Simulation summary

compound	symmetry	system	theory	remark	formation energy [eV]
HgS3Se2Zn4	Imm2	neutral selenium-on-sulfur antisite (Se_{S}) (site 3 of 3), 30-atom supercell, referenced to the pure elements	PBEsol	-	0.22
Ca7In3O2	Cmmm	neutral vacant oxygen site (Va_{O}), 24-atom supercell, referenced to the pure elements	r²SCAN	-	6.97
Mg2Si2Y	P4/mmm	neutral vacant yttrium site (Va_{Y}), 30-atom supercell, referenced to the pure elements	PBEsol	-	3.57
Al8La3Sr	Cm	neutral lanthanum-on-aluminum antisite (La_{Al}) (site 1 of 4), 36-atom supercell, referenced to the pure elements	PET-MAD-S 1.6 (machine-learned potential)	-	1.73
Ga7AlP8	Cm	neutral P vacancy (site 4 of 8), 32-atom cell, from the pure elements	MACE-MPA-0+D3(BJ) (machine-learned potential)	-	2.22
O4TaW	Cm	neutral tungsten-on-tantalum antisite (W_{Ta}), 36-atom supercell, referenced to the pure elements	rVV10	-	1.04
AgCu4Ga3Y2	P-4m2	neutral gallium-on-yttrium antisite (Ga_{Y}), 30-atom supercell, referenced to the pure elements	r²SCAN	-	3.35
F2ORe	-	neutral vacant rhenium site (Va_{Re}) in a sheet, 32-atom supercell, referenced to the pure elements	HSE06	doubtful: it includes the strain energy of another functional's geometry	2.48